Simulation summary

Q: What does r2SCAN+U give for MgNi4O8 in R-3m?
A: The pressure dependence ∂νi/∂P of the highest-frequency vibration is 2.0 cm-1/GPa, the mode Grüneisen parameter γ of the highest optical phonon is 0.33, the minimum Grüneisen coefficient of vibrational modes with wavenumbers of at least 50 cm-1 is 0.05 and the K is 106 GPa.